| Formula | Symmetry | System | Method | Remark | Net spin on the atom (in its Voronoi cell) [electrons] |
|---|---|---|---|---|---|
| diamond cubic Si | Fd-3m | Ge on Si's site next to interstitial Si, charge +1, spin 1/2, about Cs symmetry, nucleus: Si with 5 Si at 2.35 to 2.47 Å, 2.41 Å from the atom with the most spin, mean of 2 alike | r²SCAN on HSE06 geometries | this charge is never the stable one | 0.043 |